DFT results

crystal  symmetry  case  method  remark  result
molybdenum disulfide  -  PKA on the S sublattice, 2H polytype, bonded to 3 Mo, 150-atom cell at 0 K, at r2SCAN+rVV10's lattice, kicked along [-0.11 -0.89 1 -0.55], 104° from pointing at a bonded neighbour, on a line that passes 1.1 Å from the S atom 4.7 Å ahead, one trajectory after a recoil of 14.3 eV  r2SCAN molecular dynamics  -  potential energy increase ΔU with respect to the ideal lattice after 39.93 fs 10.00 eV; potential energy increase ΔU with respect to the ideal lattice after 61.12 fs 10.36 eV; potential energy increase ΔU with respect to the ideal lattice after 90.46 fs 9.76 eV; potential energy increase ΔU with respect to the ideal lattice after 132.38 fs 10.76 eV; potential energy increase ΔU with respect to the ideal lattice after 200.55 fs 10.70 eV; potential energy increase ΔU with respect to the ideal lattice after 295.64 fs 9.40 eV
a Si vacancy near the interface of SiO2 on Si(111)  -  1.5 Å into the Si from interface 2, at a site bonded to 4 Si  TASK  one site in one model; includes a wider rearrangement of the stack; the carrier is trapped on other atoms nearby; the same calculation in HSE06 missed its lab check  thermodynamic transition level ε(0/-1) relative to the Si valence band maximum 0.90 eV
adsorbate-free Al (111) facet  -  surface Al atom (bonded to 8 Al, and to O of the adsorbate; 0.2 Å above the adsorbate-free surface's top heavy atom) beside intact adsorbed HCOOH, coverage 0.91 per nm²  r2SCAN on r2SCAN+rVV10 geometries  -  Q_Bader of Al (ground state) 0.53 e; net Bader charge of the core-ionized aluminum atom, core-hole charge included -0.73 e
(2×1)-reconstructed Si(100) surface with each dimer atom capped by a single Cl  -  etch step (*Ge)(*Si)SiCl2 + Cl2(g) → (*Ge)SiCl3 + *SiCl (Cl2 breaking the Si-Si back bond; once the site has reacted with 1 Cl2; Ge in place of one of the site's Si neighbours), 1.18 nm² cell  r2SCAN+rVV10  not checked against measurements; includes the strain of a crowded layer  relative energy of the product (separated reactants = 0) -2.43 eV; reaction energy at the most favourable site found (product relative to separated reactants) -2.79 eV
bare Rh(111) following oxygen adsorption, 12.1 × 10¹⁴ cm⁻² O added  -  reaction 1/2 O2(g) → O(surface), 0.75 nm² cell  rev-vdW-DF2//r2SCAN+rVV10  r2SCAN+rVV10 missed its lab check; a rebuilt layer, which a real surface needn't reach; r2SCAN+rVV10's magnetism here may be an artefact  average ΔE of reaction over the coverage range from zero to the present coverage -1.64 eV; mean differential reaction energy over the coverage step from 8.0 per nm² to this coverage -1.13 eV
one F adatom on a single-layer h-BN sheet  -  -  HSE06+D3(BJ)//r2SCAN+rVV10  not checked against measurements  adatom binding energy relative to the free atom (negative = bound) -1.098 eV
a free-standing (011) film of 8 cation layers cut from polar orthorhombic (Pca21) ZrO2  -  polar axis c, with 4 H2O taken up on each face and 1 × (H⁺ taken off on the positive face and H⁺ added on the negative face) per 38 Å² cell  one-shot HSE06 on r2SCAN+rVV10 orbitals and geometries  not checked against measurements; some molecules are loosely bound and turn easily; sensitive to the arrangement of H; the k-mesh can miss a band edge  electron affinity E_vac − E_C on the side with negative bound polarization charge 0.81 eV
a-InGaZnO4 (low density, 5.53 g/cc)  -  O atom (neighbours Ga at 1.90 Å (which has 4 O), Zn at 1.96 Å (5 O), In at 2.07 Å (4 O); 2.66 Å from the defect) at an O vacancy (charge 0; the missing O was bonded to 4 In; nearest metals In at 2.0 Å, In at 2.1 Å, In at 2.5 Å, In at 2.5 Å and Ga at 3.5 Å), 1 eV broadening, energy scale calibrated to ZnO's measured peak  r2SCAN with a full core hole  such values missed their lab check; a learned potential made the glass  leading-edge position of the O K-edge XAS at σ_abs = 0.25 Mb 531.47 eV; intensity-weighted mean energy of the O K-edge absorption (528–548 eV) 538.33 eV; location of the 1st of 3 maxima in the O K-edge absorption cross-section 534.8 eV; photon energy of O K-edge absorption peak 2 of 3 537.2 eV; E_peak (O K-edge absorption, peak 3 of 3) 546.4 eV
product complex of the gas-phase ligand exchange Ir(acac)(cod) + AlI3 → Ir(cod)I + Al(acac)I2  -  singlet; acac: acetylacetonate, cod: 1,5-cyclooctadiene  PBE0-D3(BJ)//ωB97X-D3(BJ)  not checked against measurements  enthalpy minus the summed enthalpies of the isolated reactants, all at 298 K -247.6 kJ/mol
amorphous In-Ga-Zn-O (In:Ga:Zn = 3:1:1)  -  Zn atom (bonded to 5 O; 3.29 Å from the defect) at an O vacancy with one H 2.2 Å away (charge -1; as H on metal; the missing O was bonded to 2 In and 1 Zn; the metals nearest to the vacant site are In at 1.6 Å, Zn at 1.7 Å, In at 2.4 Å, Ga at 3.3 Å and In at 3.5 Å)  DFT-r2SCAN  not checked against measurements; a learned potential made the glass; it may ionize in a larger cell; metals trap two of the electrons, and in HSE06 such forms are almost never as stable as charge +1; without the cell's charged background, about 0.2 eV higher per unit of positive charge; with the core hole its sign may differ  initial-state Zn 1s core-level binding energy shift relative to the Zn average in the defect-free film -0.20 eV; initial-state ΔBE(Zn 1s) vs. the same atom without the defect 0.12 eV
clean cubic TaN(100) in a distorted geometry  -  surface Ta atom (bonded to 4 N, and to O and C of the adsorbate; 0.5 Å below the adsorbate-free surface's top heavy atom; one of 2 alike) beside intact adsorbed CO2, coverage 0.65 per nm²  r2SCAN+rVV10  the thin slab distorts; the surface is metastable, as it has a lower form; a bond of the surface opens  length of the shortest tantalum–nitrogen bond 2.23 Å; longest Ta-N bond distance 2.34 Å; Ta(surface)-O(adsorbate) bond distance 1.97 Å; Ta(surface)-C(adsorbate) bond distance 2.27 Å
AlN, layered hexagonal, buckling suppressed by constraint, Y dopant on 33.3% of cation sites  -  clamped to the wurtzite phase's (0001) plane at -2% biaxial strain, one quasi-random Al32Y16N48 cell  HSE06 on r2SCAN+rVV10 geometries  not checked against measurements  E_VBM − E_VBM(wurtzite film), aligned at the anions 0.48 eV; lowest unoccupied eigenvalue with the wurtzite film's set to zero (anion alignment) -0.38 eV
Nb(110) (clean surface)  -  ordered monolayer of the carboxylic acid C19H38O2 (R-COOH → RCOO* + ½ H2, R = octadecyl), 5.21 molecules per nm², 2 per cell  optB88-vdW on rev-vdW-DF2 geometries  not checked against measurements; noisy by about 0.05 eV  work function of the surface without the monolayer 4.71 eV
amorphous SiO2 with a surface OH density of 4.1 nm⁻²  -  band of the twist of CH2 bonded to C and N (mixed with the rock of CH3 bonded to C; the lower in wavenumber of 2 such; one mode per cell) at the reacting site before the step O-H* + (O)2Hf(NEtMe)2* → (O)3Hf(NEtMe)* + HNEtMe (earlier: Hf(NEtMe)4 binds at O-H and loses NEtMe as HNEtMe, then the grafted group loses NEtMe as HNEtMe to another O-H), 1.5 nm² cell  r2SCAN+rVV10  not checked against measurements; one small patch, and a learned potential made the glass  infrared band strength per cell for out-of-plane polarisation 0.4 km/mol
pre-reactive complex for the protonolysis reaction Ga(C2H5)F2 + HF → GaF3 + C2H6 in the gas phase  -  singlet  ωB97X-D3(BJ)  -  entropy minus the summed entropies of the isolated reactants, all at 1 bar and 298 K -128.1 J/(mol K); sum of Hirshfeld atomic charges Σq over the fragment from reactant 1 -0.07 e
loss of one H atom from adsorbed CH2C(C)O to the Al/Ru-terminated RuAl(110) surface, leaving CHC(C)O* and H*  -  -  harmonic transition-state theory on optB88-vdW//rev-vdW-DF2  the same calculation in rev-vdW-DF2 missed its lab check on barriers  log10 of the forward rate constant in s⁻¹ at 200 °C 1.2; log10 of the forward rate constant in s⁻¹ at 300 °C 3.3; log10 of the forward rate constant in s⁻¹ at 400 °C 4.7; log10(k_rev/s⁻¹) at 300 °C, per site at unit coverages 5.7
aluminum nitride  P6_3mc, #186  O interstitial at a threading edge dislocation, Burgers vector 1/3⟨11-20⟩, line along [0001], glide plane (1-100), core structure: 4 ring, one defect per 10.0 Å of line  DFT-r2SCAN  this method missed its lab check in Si; the clean core has a lower form, which was corrected for; the core shifts or is rebuilt, so it depends on the defects' spacing  defect–dislocation binding energy at midgap E_F, q = -1 at the core and q = 0 in the bulk, positive for attraction 5.16 eV; dislocation binding energy of the defect with charge +1, positive if attractive 5.26 eV; dislocation binding energy of the defect with charge 0, positive if attractive 4.48 eV; dislocation binding energy of the defect with charge -1, positive if attractive 5.84 eV
subsurface interstitial B under the Ni-terminated δ-Ni2Si(100) surface  -  axes b < a < c, 1.9 B atoms/nm², most stable site 2.15 to 4.3 Å deep  r2SCAN+rVV10 on rescaled rev-vdW-DF2 geometries  the same calculation in rev-vdW-DF2 missed its lab check on pure metals; the clean slab may be magnetic; a host atom moved far off its site; metastable, as a structure with a displaced host atom lies lower  E_abs(B) vs. BH3(g) − 3/2 H2(g) (exothermic if < 0) 0.71 eV
the gas-phase dissociative ionization e⁻ + HfMe(NMe2) → HfMe + NMe2⁺ (rearranged) + 2 e⁻  -  -  B2GP-PLYP-D3(BJ)//ωB97X-D3(BJ)  not checked against measurements; the spin-orbit correction may lower a closed shell slightly too much  0 K thermochemical threshold energy 9.85 eV
B-Nb2O5  C2/c  Se on O's site, on the 8f site with 2 Nb neighbours at a mean 1.94 Å, in the growth that favours it most, with chemical potentials relative to the elements of -0.12 eV for Se and -2.93 eV for O  r2SCAN with HSE06 band edges  not checked against measurements  formation energy in the +5 charge state with the Fermi level at the valence band maximum -10.55 eV; formation energy in the +4 charge state with the Fermi level at the valence band maximum -8.20 eV; formation energy in the +3 charge state with the Fermi level at the valence band maximum -5.05 eV; formation energy in the +2 charge state with the Fermi level at the valence band maximum -3.01 eV; formation energy in the +1 charge state with the Fermi level at the valence band maximum -0.10 eV; formation energy in the 0 charge state with the Fermi level at the valence band maximum 2.41 eV
boron diffusion from below toward the Ru(10-10) surface  -  1.4 B atoms/nm², from its most stable site 2.15 to 4.3 Å deep to that up to 2.15 Å deep  RPBE + harmonic transition-state theory on rescaled rev-vdW-DF2 geometries and vibrations  not checked against measurements  log₁₀ k (T = 200 °C, k in s⁻¹) -6.4; log₁₀ k (T = 300 °C, k in s⁻¹) -3.0; log₁₀ k (T = 400 °C, k in s⁻¹) -0.6
rutile GeO2  P42/mnm  Ta migration by the interstitial mechanism, path: the lowest for long-range travel along one line, charge +3  DFT-r2SCAN  not checked against measurements  migration energy 2.90 eV
molybdenum  Im-3m, #229  ordered alloy with ruthenium at a site fraction x = 1/16 on the molybdenum sublattice, neutral Mo15Ru cell of symmetry Pm-3m, in tension along [100], other stresses relaxed  DFT-r2SCAN  -  ε_trans along [010] at ε_axial = +1% -0.3 %; ε_trans along [010] at ε_axial = +2.5% -0.6 %; ε_trans along [010] at ε_axial = +5% -1.3 %; ε_trans along [010] at ε_axial = +7.5% -1.9 %; ε_trans along [010] at ε_axial = +10% -2.6 %; ε_trans along [010] at ε_axial = +11.2% -3.0 %
HF2⁻(aq) with NH4⁺(aq) cleaving the Si-Si bond of SiH(OH)-Si on an edge of a ten-atom silicon cluster capped with H modelling a (100) surface  -  3 further explicit waters, etchant at 1 mol/L, its parts already together, associative path  ωB97M-V/SMD//B3LYP-D4  this method missed its lab check  largest free energy barrier at 25 °C measured from the reactants or any preceding minimum 61.6 kJ/mol; log10 of the reaction rate per bond in 1/s from the Eyring equation at 25 °C with the preassociated etchant complex at 1 M 2.0
wurtzite gallium nitride  -  arsenic–calcium complex (As_N–Ca_Ga), in its lowest form at each charge  DFT-HSE06  not checked against measurements  lowest principal value of the elastic dipole tensor for q = +1, E_F = E_VBM (positive = expansive) 21.4 eV; intermediate principal value of the elastic dipole tensor (positive = expansive) for charge state +1, Fermi level at the VBM 34.8 eV; P_1 in the +1 charge state for E_F = E_v (elastic dipole principal values ordered P_1 ≥ P_2 ≥ P_3, positive for dilatation of the crystal) 41.4 eV
Ge(100)-(2×1) + 1 H per dimer atom + 12.5 O/nm²  -  reaction H2O(g) → O(surface) + H2(g), 1.28 nm² cell  rev-vdW-DF2//r2SCAN+rVV10  r2SCAN+rVV10 missed its lab check on metals; a rebuilt layer, which a real surface needn't reach  average ΔE of reaction over the coverage range from zero to the present coverage -0.21 eV
gaseous Ru(NH2)2Cl2(CO)2  -  -  ωB97M-V//ωB97X-D3(BJ)  -  spin multiplicity M of the ground electronic state 1
GeSe in non-crystalline form  -  reaction Ge-Ge + NH3 → Ge-NH2 + H-Ge of one molecule with one Ge-Ge bond, at one 2.47 Å bond picked as typical, with the attacked Ge bonded to 2 Se and 2 Ge, and the leaving Ge to 2 Se and 2 Ge at angles of 91°, 102° and 151° to the bond  rev-vdW-DF2 on r2SCAN+rVV10 geometries  barely checked against measurements; a learned potential made the glass; probably about 0.2 eV too low, to judge by coupled cluster on molecules  relative TS energy ΔE_TS (w.r.t. the gas-phase reactant and guest-free glass) 2.15 eV; E_a (from the molecule's lowest state next to the bond) 2.14 eV
amorphous In-Ga-Zn-O (In:Ga:Zn = 3:2:1)  -  Ga atom (bonded to 5 O; 2.54 Å from the defect) at an O vacancy (charge +2; the missing O was bonded to 1 In, 1 Ga and 2 Zn; nearest metals In at 2.2 Å, Zn at 2.3 Å, Ga at 2.5 Å, Zn at 2.6 Å and In at 3.6 Å)  DFT-r2SCAN  not checked against measurements; a learned potential made the glass; includes a lasting rearrangement of the glass; without the cell's charged background, about 0.2 eV higher per unit of positive charge; with the core hole its sign may differ  initial-state Ga 1s core-level binding energy shift relative to the Ga average in the defect-free film 0.70 eV; initial-state ΔBE(Ga 1s) vs. the same atom without the defect 0.23 eV
dissociation of adsorbed Ni(PF3)4 into adsorbed Ni(PF3)3 and PF3 on the Al/Ni-terminated NiAl(110) surface already bearing 1.8 PF3 per nm²  -  1.64 nm² cell  harmonic transition-state theory on optB88-vdW//rev-vdW-DF2  the same calculation in rev-vdW-DF2 missed its lab check on clean surfaces' barriers; may be too fast, as any rise to the separated fragments isn't counted  log10 of the forward rate constant in s⁻¹ at 200 °C 2.0; log10 of the forward rate constant in s⁻¹ at 300 °C 4.2; log10 of the forward rate constant in s⁻¹ at 400 °C 5.7; log₁₀ of the reaction probability per gas-surface collision at 300 °C, without blocking by the layer -6.1
interstitial O atom in the vicinity of the a-HfO2/a-In2O3 interface  -  1.7 Å into the amorphous HfO2 from interface 2, bonded to 2 In + 1 O at charge +2, bonded to 2 Hf + 1 In at charge -2  DFT-HSE06  one site in one model; its depth differs with its charge  net spin polarization N↑ − N↓ in charge state +1 1 μB; distance from the O atom to its nearest bonded neighbour, O, charge state +1 1.297 Å; IAO-based partial atomic charge on O at total charge +1 -0.21 e; peak single-atom spin from Hirshfeld population analysis, on O, in the +1 charge state 0.52 μB
hydroxyl-covered (0001) facet of hexagonal-phase La2O3 (10.0 OH/nm²)  -  band of the O-H stretch of weakly hydrogen-bonded OH bonded to three La (the higher in wavenumber of 2 such; one mode per cell) at the reacting site after the step O-HfCl3* + H2O → O-HfCl2(OH)* + HCl (earlier: HfCl4 binds at O-H and loses Cl as HCl), 1.2 nm² cell  r2SCAN+rVV10  such values missed their lab check in r2SCAN+rVV10; one of several forms of this termination; the product may have lower forms  ν̃_harm 3733 1/cm; harmonic band position after H → D exchange 2717 1/cm